Simulation summary

| crystal | space group | case | functional | remark | result |
|---|---|---|---|---|---|
| RhNiCu2Al4 | Imm2 | - | SevenNet-l3i5 (machine-learned potential) | doubtful: it relaxed to a cell whose proportions differ from the given one's by over 8% | volume per atom 13 A^3/atom |
| Li2Nb2SeS5 | Cm | - | HSE06 | - | calculated minimum direct band gap 0.297 eV |
| C20H14MnO10 | P-1 | - | HSE06 | - | total magnetic moment per atom 0.1 μB/atom |
| C26H12S8 | P-1 | - | TASK | doubtful | electron band mass 3.49 m_0 |
| copper aluminum selenide | Cm | on the lattice of CuAlS2 | optB88-vdW | - | DOS near EF (about ±0.2 eV) 0.066 states/eV per atom |
| Ba2TlSbO6 | P4/mmm | P4/mmm order with 67% unlike pairs | HSE06 | doubtful: it includes the strain energy of another functional's geometry | relative energy vs. Fm-3m ordering 13.53 meV per atom |
| La2Zn3Cd5 | C2 | - | optB88-vdW | - | DOS near EF (about ±0.2 eV) 0.591 states/eV per atom |
| VMnCo6 | P-6m2 | - | r²SCAN | - | formation energy from the elements 0.2 eV atom⁻¹ |
| Hf2ZrScNb4 | Cm | - | r²SCAN | - | ρ_calc 8.806 g/cm³; mean NN distance 2.688 angstrom; lattice parameter a 10.07 angstrom; unit-cell parameter b 5.066 angstrom; lattice parameter c 19.21 angstrom; conventional unit cell angle β 92.98 deg |
| PbMoF6 | P312 | +1.5% uniaxial strain along [0001] | CHGNet 0.3.0 (machine-learned potential) | - | energy difference ΔE with respect to the unstrained lattice 0.260 meV per atom; uniaxial stress (tension positive) 0.323 GPa |
| PbCd5S4Se2 | P3m1 | - | GGA-PBEsol | - | harmonic average of the effective mass of holes over crystal directions 0.375 m_0 |
| TiCo4Al3 | I4/mmm | - | r2SCAN+rVV10 | - | calculated band gap 0.0 eV |